Formula  System  Theory  Remark  Average ICOHP of the Cl-Ti bonds for added Cl coordinated to 1 Ti [eV]  Mean ICOBI per Cl–Ti bond, added Cl with 1 Ti neighbors
HCl/anatase-TiO2(001) (coverage 0.8 nm⁻², clean starting surface)  1.28 nm² cell  r2SCAN+rVV10  a rebuilt layer, which a real surface needn't reach; from a provisional projection; the starting surface has a lower form  -4.03  0.78